Within DFT (r2SCAN), Al on Si's site next to S on Si's site in diamond cubic Si (Fd-3m) (net spin 0 μB at charge +1 and 1 μB at charge 0) (remark: this method missed its lab check) is found to have a (0/+) defect level above the top of the valence band of 0.59 eV and a (0/+) defect level below the bottom of the conduction band of 0.18 eV.
The Si_Zr–Ge_Zr pair in monoclinic zirconium oxide (P21/c) (lowest-energy configuration for each charge state) was studied in hybrid DFT (HSE06) (remark: its two charges lie on unlike sites or axes; not checked against measurements), where its (2-/0) defect level above the top of the valence band equals 3.76 eV, its ∂(ε(0/-2) − E_VBM)/∂P equals 51 meV/GPa and its shift per unit pressure of the (0/-2) trap depth measured from the conduction band edge, E_C − E_T equals -54 meV/GPa.
Sn on Ga's site next to Zn on Ga's site in beta-Ga2O3 (C2/m) (in its lowest form at each charge) was studied in hybrid DFT (HSE06) (remark: the pair may not be bound; its two charges lie on unlike sites or axes; not checked against measurements), where its (+/2+) defect level above the top of the valence band equals 0.35 eV, its ∂(ε(+2/+1) − E_VBM)/∂P equals -15 meV/GPa and its shift per unit pressure of the (+2/+1) trap depth measured from the conduction band edge, E_C − E_T equals 61 meV/GPa.
S on C's site next to interstitial F in 4H-SiC (P63mc) (in its lowest form at each charge) was studied in hybrid DFT (HSE06) (remark: not checked against measurements), where its (-/0) defect level above the top of the valence band equals 3.07 eV, its ∂(ε(0/-1) − E_VBM)/∂P equals 5 meV/GPa and its shift per unit pressure of the (0/-1) trap depth measured from the conduction band edge, E_C − E_T equals -3 meV/GPa.